DFT results

Crystal	Method	Remark	log₁₀ of the forward rate constant k_f (s⁻¹) at 200 °C	log₁₀ of the forward rate constant k_f (s⁻¹) at 300 °C	log₁₀ of the forward rate constant k_f (s⁻¹) at 400 °C	log10 of the reverse reaction rate per site in s⁻¹ at unit coverages and 300 °C
the reaction CH2CHCH* → CHCHCH* + H* on Al-terminated NiAl(100)	harmonic transition-state theory on rev-vdW-DF2	this method missed its lab check on barriers	5.4	6.9	7.9	0.0